Simulation summary

We ran r2SCAN+D3(BJ) on a sheet of 2H-tin(IV) sulfide in P-3m1 (1 layer) and found that its ionization potential is 7.06 eV. Experiment gives SnS2 (P-3m1) an ionisation energy of 6.44 eV (single crystal, 300 K, slight surface contamination, possible band bending, XPS).
We ran GGA-PBEsol on RuOs3GeSn3 in P1 and found that its average volume per atom is 16.5 Å^3/atom.
When HgZnSeTe(11-20) in R3m (6.5 Å film) is calculated with PET-MAD-S 1.6 (machine-learned potential), the γ_surf is 0.30 J m-2.
When ScNbO4 (scandium orthoniobate) in I-4m2 is calculated with mBJ (remark: doubtful), the conduction-band effective mass is 0.62 m₀.